Simulation summary

hexagonal Cd$_{3}$AlB$_{8}$ in No. 191 / DFT (r2SCAN) / ΔE$_{f}$: 0.35 eV/atom
tetragonal Ni$_{5}$SiAs in No. 123 / DFT (r2SCAN) / ΔE$_{f}$: -0.34 eV/atom
orthorhombic In$_{2}$AlBN$_{4}$ in No. 38 / hybrid DFT (HSE06) / ΔE$_{f}$: -0.24 eV/atom
cubic ZrCo$_{3}$B in No. 221 / BEEF-vdW / ΔE$_{f}$: -0.38 eV/atom
chalcopyrite zinc tin diphosphide / DFT-PBEsol / ΔE$_{f}$: -0.19 eV/atom; vs measured: formation enthalpy = -86.6 kJ/mol
tetragonal ordered In$_{0.75}$Ga$_{0.25}$Bi in No. 115 / r²SCAN+SOC / ΔE$_{f}$: -0.05 eV/atom
tetragonal Sc$_{3}$TiAu$_{4}$ in No. 123 / DFT-PBEsol / ΔE$_{f}$: -0.70 eV/atom
cubic MgZr$_{3}$As in No. 221 / DFT (LDA) / ΔE$_{f}$: -0.04 eV/atom
Y3PdAl3Si2 in P-62m / optB88-vdW / ΔE$_{f}$: -0.82 eV/atom
tetragonal Hf$_{2}$TiC$_{3}$ in No. 139 / hybrid DFT (HSE06) (remark: doubtful: it includes the strain energy of another functional's geometry) / ΔE$_{f}$: -1.02 eV/atom
MgPd5P in P4/mmm / optB86b-vdW / ΔE$_{f}$: -0.58 eV/atom
WNbGe2 in P-6m2 / vdW-DF3-opt2 / ΔE$_{f}$: -0.03 eV/atom